Computed values

BiBr₂I₄InK₂ (P1) | MVS | electron effective mass: 0.38 electron masses
Be₄CdS₄Se (I4̄m2) | DFT (r2SCAN) (remark: doubtful) | electron effective mass: 0.40 electron masses
At₂Cd (R3̄m) | r²SCAN+D3(BJ) (remark: doubtful) | electron effective mass: 0.14 electron masses
InAlO3 (R3c) | mBJ | electron effective mass: 0.37 electron masses
Mg₂Na₂PSb (P4/nmm), 2:2 superlattice | LAK | electron effective mass: 0.46 electron masses
CdCsSb (P6₃/mmc) | DFT (r2SCAN) | electron effective mass: 0.04 electron masses
AlNaO₄Zr (I4̄) | hybrid DFT (HSE06) | electron effective mass: 0.60 electron masses
Ag₂Br₄CsLi (I222) | mBEEF | electron effective mass: 0.55 electron masses
RbScSe₂ (P3̄m1) | LDA+SOC | electron effective mass: 0.73 electron masses
GaIrTiZn (F4̄3m) | DFT (r2SCAN) | electron effective mass: 1.60 electron masses
AgBO₄Zn₂ (I4̄2m) | TASK | electron effective mass: 0.33 electron masses
BiSbO4 (Cmc21) | AM05 | electron effective mass: 1.39 electron masses